Crystal & Symmetry & System & Functional & Remark & ΔHf [eV atom⁻¹] & measured \\
\hline
Ge₂MoSi₂W & P4mm & - & PET-OMat-S (machine-learned potential) & - & -0.19 & - \\
MoSe₃TaTe & P3m1 & - & MACE-MPA-0 (machine-learned potential) & doubtful: it includes the strain energy of another functional's geometry & -0.60 & - \\
CuLuS₂ & P3m1 & - & DFT (PBEsol) & - & -1.39 & - \\
IrNbPtW & Pmm2 & - & MACE-MPA-0 (machine-learned potential) & - & -0.43 & - \\
Ca₃SSr & Pm-3m & - & DFT (PBE) & - & -0.70 & - \\
GeMg₂O₆Si & R3 & R3 order with 12% unlike pairs & PBE+D3 & doubtful: it includes the strain energy of another functional's geometry & -2.36 & - \\
CCr₃N₃Ta & P3m1 & - & DFT (PBEsol) & - & -0.58 & - \\
LiNaO₆Ta₂ & R32 & - & DFT (PBE) & doubtful: it includes the strain energy of another functional's geometry & -2.74 & - \\
RuW₇ & Im-3m & - & DFT (PBEsol) & - & 0.09 & - \\
Ga₄P₃Sb & Amm2 & - & PET-MAD-S 1.6+D3(BJ) (machine-learned potential) & - & -0.37 & - \\
InO₃Y & R32 & - & SevenNet-l3i5+D3(BJ) (machine-learned potential) & - & -2.59 & - \\
AlGa₂O₆Sc & P-6m2 & - & r2SCAN meta-GGA & - & -2.62 & - \\
Br₂Cl₄Rb₂Ti & Imm2 & - & DFT (PBE) & doubtful: it includes the strain energy of another functional's geometry & -1.76 & - \\
TiMoTe4 & P-6m2 & - & DFT-LDA & doubtful: it includes the strain energy of another functional's geometry & -0.40 & - \\
Ba₂O₉PbTi₃ & P-3m1 & - & r2SCAN meta-GGA & - & -3.11 & - \\
STi & F-43m & - & DFT (PBE) & - & -0.95 & STi (P63/mmc): formation enthalpy -65 kcal/mol, or -1.41 eV/atom (298 K) \\
Ga₂RhRu & P4/mmm & - & PW91 & doubtful: it includes the strain energy of another functional's geometry & -0.45 & - \\
Sr2HfNbO6 & P4/mmm & - & r2SCAN meta-GGA & doubtful: it includes the strain energy of another functional's geometry & -3.34 & - \\
Hg₅S₆Zn & Pm & - & SevenNet-l3i5+D3(BJ) (machine-learned potential) & - & -0.31 & - \\
Li2TaNbP2Cl2 & P-6m2 & - & PET-MAD-S 1.6 (machine-learned potential) & doubtful: it includes the strain energy of another functional's geometry & -0.76 & - \\
TaNb6N7 & R-3 & - & DFT (PBEsol) & - & -1.16 & - \\
Ge₂TaZr & Pmmm & - & DFT (PBEsol) & doubtful: it includes the strain energy of another functional's geometry & -0.38 & - \\
WSnTe4 & - & sheet & MACE-MPA-0 (machine-learned potential) & - & 0.00 & - \\
CaO₄RuSr & I4mm & - & DFT (PBE) & - & -2.10 & - \\
NbSi₄Ti & F222 & - & optB88-vdW & doubtful: it includes the strain energy of another functional's geometry & -0.43 & - \\
GeO₈SiSn₂ & Cmm2 & - & SCAN & doubtful: it includes the strain energy of another functional's geometry & -2.07 & - \\
α-quartz GeO2 & P3221 & - & DFT (PBE) & doubtful: it includes the strain energy of another functional's geometry & -1.52 & formation enthalpy -557.82 kJ/mol (hexagonal, 298 K) \\
Al₂CuPt & P4/mmm & - & r2SCAN meta-GGA & - & -0.62 & - \\
AsBrMg₂ & R3m & - & r2SCAN+rVV10 & doubtful: it includes the strain energy of another functional's geometry & -0.93 & - \\
Co7Ga6Ge2 & Fd-3m & - & DFT (PBE) & - & -0.21 & - \\
S₂Sn₃Te & P-3m1 & - & DFT (PBEsol) & doubtful: it includes the strain energy of another functional's geometry & -0.37 & - \\
RbLaTi2S6 & P4/mmm & - & DFT (PBEsol) & - & -1.51 & - \\